First-principles data

Within r²SCAN, C49-TiSi2 on AlGaN2(10-10) is found to have an interfacial energy σ of 1.33 J/m2.
Within r²SCAN, 6H-SiC (000-1) with a Ni2B overlayer is found to have an interfacial energy σ of 1.69 J/m2.